RaPdBr6 (R-3m) by HSE -> calculated band gap E$_{g}$ 0.99 eV
W$_{3}$Hf$_{2}$ (R$\bar{3}$m) by HSE -> calculated band gap E$_{g}$ 0.00 eV
ordered Ga$_{0.75}$Al$_{0.25}$P$_{0.25}$As$_{0.75}$ (P3m1) by r2SCANh -> calculated band gap E$_{g}$ 1.79 eV
Ga$_{2}$BP$_{3}$ (P3m1), biaxially strained by -1.5% in the (0001) plane by HSE -> calculated band gap E$_{g}$ 1.44 eV
stannite CZGeSe (I$\bar{4}$2m), uniaxially strained by -2.4% along [100] by LDA -> calculated band gap E$_{g}$ 0.00 eV; vs measured: unstrained Cu2ZnGeSe4 (phase not stated): band gap 1.63 eV (direct)
AlW$_{2}$Nb$_{3}$ (P4/mmm), constrained to the V$_{3}$W$_{2}$Al lattice by r2SCAN+SOC -> calculated band gap E$_{g}$ 0.00 eV
Ru$_{2}$TbB$_{2}$ (I4/mmm) by LDA -> calculated band gap E$_{g}$ 0.00 eV
Bi$_{4}$S$_{3}$O$_{4}$ (Amm2) by HSE12+SOC -> calculated band gap E$_{g}$ 1.78 eV
ordered Cs$_{2}$PtSTe$_{0.5}$Se$_{0.5}$ (Cm) by evGW0@PBEsol -> calculated band gap E$_{g}$ 2.28 eV
Zr3N4 (C2/m) by GGA-PBEsol -> calculated band gap E$_{g}$ 0.78 eV; vs measured: Zr3N4 (phase not stated): band gap 2.2 eV (approximate value)
SnTe2 (I4/mmm) by optB88-vdW -> calculated band gap E$_{g}$ 0.00 eV
Cu2CdGeTe4 (I-42m), on the lattice of Cu2CdSnTe4 by HSE -> calculated band gap E$_{g}$ 0.49 eV
Sr$_{3}$Na$_{3}$AsSb$_{2}$ (P$\bar{6}$2m) by RS-DDH -> calculated band gap E$_{g}$ 1.68 eV
Ag$_{5}$Pd (P2/m) by r²SCAN -> calculated band gap E$_{g}$ 0.00 eV
Sn$_{2}$CdPbSb$_{4}$ (I$\bar{4}$), biaxially strained by +0.8% in the (001) plane by rev-vdW-DF2 -> calculated band gap E$_{g}$ 0.00 eV
ordered RbHgTe$_{0.5}$Se$_{0.5}$ (C2/m) by LDA -> calculated band gap E$_{g}$ 1.68 eV
AuPtLaZn (R3m) by revTPSS -> calculated band gap E$_{g}$ 0.00 eV
Sn$_{2}$RbCsO$_{3}$ (R$\bar{3}$m), pressurized to 6 GPa by WC -> calculated band gap E$_{g}$ 0.53 eV
Ga$_{2}$Ni$_{2}$Ba (I4/mmm) by vdW-DF2 -> calculated band gap E$_{g}$ 0.00 eV
ordered Rb$_{0.5}$Cs$_{0.5}$ScSe$_{2}$ (P$\bar{6}$m2) by PBEsol+SOC -> calculated band gap E$_{g}$ 1.17 eV
ordered AgInTe$_{0.5}$Se$_{1.5}$ (C2) by GW (G0W0 from HSE06) -> calculated band gap E$_{g}$ 0.99 eV
Hg2SeTe (P3m1), +1.5% uniaxial strain along [1-100] by LAK -> calculated band gap E$_{g}$ 0.00 eV
ordered CdSe$_{0.5}$Te$_{0.5}$ (P$\bar{4}$m2), uniaxially strained by -2.25% along [001], zero transverse strain by SCAN -> calculated band gap E$_{g}$ 0.84 eV
NbWV2Ge2 (P4mm) by WC -> calculated band gap E$_{g}$ 0.00 eV